Simulation summary

1. C15H15Hf [P63/m]: r2SCAN+rVV10 shifted to the HSE06 gap static index of refraction (electronic only) 1.93, high-frequency relative permittivity 3.73, 589 nm refractive index 1.99, Δn (long-wavelength limit) 0.001, Δn(589 nm) 0.003, direct absorption edge (α = 1 μm⁻¹) 3.20 eV
2. IrSbSe [Pca21]: r2SCAN shear modulus 90.3 GPa, E 224 GPa, Poisson's ratio ν 0.24, ρ 10.8 g/cm^3, bulk modulus of elasticity 142 GPa, universal anisotropic index 0.18; vs experiment: IrSbSe (pyrite type, P213): density = 11.04 g/cm³ (298 K, ordered, X-ray density)
3. KGeO(PO4) [Pna21]: r2SCAN energy spacing of the two uppermost valence bands 0.00 eV
4. AgIrF5 [C2/c]: r2SCAN effective hole mass along a direction tilted 9° from the normal to the a–b plane 3.1 mₑ, hole effective mass mh* at 9° from [100] 3.5 mₑ, effective hole mass parallel to b 8.5 mₑ
5. Lu2SnAt2 [R-3m]: r2SCAN+rVV10 valence-band hole effective mass within the ab plane 0.42 mₑ, mh* along c 5.9 mₑ
6. Sc8C3NS4 [R-3m]: r2SCAN plasma frequency ωp 3.15 eV, root-mean-square Fermi velocity 6.18 ×10⁵ m/s, product of electrical resistivity ρ and carrier mean free path λ 30.9 ×10⁻¹⁶ Ω m², minimum plasma energy ħω_p 2.88 eV, ħω_p (max) 3.28 eV, ρλ along the most favorable axis 29.1 ×10⁻¹⁶ Ω m²
7. AuCrS4 [P2/m]: HSE06 calculated smallest direct gap 1.56 eV, calculated band gap with SOC 0.84 eV
8. CaY2S3 [Immm]: r2SCAN lightness (L*) 78, a* value 7, colour coordinate b* 78, CIE 1976 a,b chroma 79